According to r2SCAN, AlGaCu₂Ni₄ [Pmm2] has a density of 8.43 g/cm³, a cohesive energy of 4.41 eV/atom and a states at Fermi level of 0.416 per eV per atom.